According to GGA-PBEsol, the (11-20) surface of MgZnO2 (R3m) (8.1 Å film) has an E_vac − E_VBM of 5.53 eV.
At the GGA-PBEsol level, the (11-20) surface plane of CuPt-ordered GaInAs2 (R3m, no. 160) (8.3 Å film) shows an E_vac − E_VBM of 4.97 eV.
According to GGA-PBE, the (100) surface plane of MgGeO3 (magnesium metagermanate) (C2/m, no. 12) (11.6 Å film) has an E_vac − E_VBM of 6.78 eV.
According to GGA-PBEsol, the (001) surface plane of HT-clinoenstatite magnesium metasilicate (4.9 Å film) has an E_vac − E_VBM of 5.79 eV.
At the GGA-PBE level, the (001) surface plane of NaCl-type sodium bromide (6.0 Å film) shows an E_vac − E_VBM of 6.54 eV.
At the HSE level, the (110) surface plane of anatase (titanium dioxide) (6.7 Å film) shows an E_vac − E_VBM of 7.50 eV. Experimentally, TiO2 (anatase, I41/amd) has an ionisation energy of 7.3 eV (valence band maximum relative to vacuum).
According to r²SCAN, the (010) surface plane of alpha-lead(II) fluoride (9.6 Å film) has an E_vac − E_VBM of 6.35 eV.
At the GGA-PBE level, the (11-20) surface plane of w-boron nitride (3.8 Å film) shows an E_vac − E_VBM of 6.20 eV.
At the r²SCAN level, a (110) thin film of BP (boron phosphide) (about 10 Å thick) shows an E_vac − E_VBM of 5.79 eV.
According to r²SCAN+D3(BJ), an atomically thin sheet of Sn5MgO6 (Pmm2, no. 25) (2 layers) (remark: doubtful) has an E_vac − E_VBM of 4.81 eV.
At the revPBE+D3(BJ) level, the (11-20) surface of CdHgSSe (R3m) (4.2 Å film) shows an E_vac − E_VBM of 5.60 eV.
According to GGA-PBEsol, the (100) surface plane of tetragonal zirconium dioxide (7.1 Å film) has an E_vac − E_VBM of 5.86 eV.